Within HSE06 hybrid DFT, Ag2LiPO4 (I-4, No. 82) is found to have a calculated E_gap of 2.8 eV.
Within HSE06 hybrid DFT, La3Ni2N3Sb2 (I4/mmm, No. 139) is found to have a calculated E_gap of 0.0 eV.
Within r2SCAN meta-GGA, TiAuAlGa (Pmmm, No. 47) is found to have a calculated E_gap of 0.0 eV.
A slab cut parallel to the (100) plane of ordered In0.5Ga0.5N (thickness ≈ 8 Å, indexed as {11-20} in the underlying hexagonal cell) was studied in HISS, where its calculated E_gap equals 2.3 eV.